* orthorhombic ScMg₄Zr (Pmmm, orthorhombic): r2SCAN minimum Mg–Mg interatomic distance 2.87 Å, minimum Sc–Sc interatomic distance 3.13 Å, minimum Zr–Zr interatomic distance 3.13 Å
* monoclinic Ba₂CoCl₆ (P2₁/c, monoclinic): r2SCAN+U+rVV10 band gap pressure coefficient -31.6 meV/GPa, calculated ∂Eg/∂(ln V) 1.27 eV, calculated hydrostatic deformation potential of the lowest direct gap (dE/d ln V) 1.21 eV, slope of ln(magnetic moment) vs. ln(volume) -0.01, bulk modulus B 40.1 GPa